Calculated properties

crystal; space group; method; remark; E_f [eV atom⁻¹]
ordered Ga0.8Al0.2P; I-4, tetragonal; DFT-LDA; doubtful: it includes the strain energy of another functional's geometry; -0.44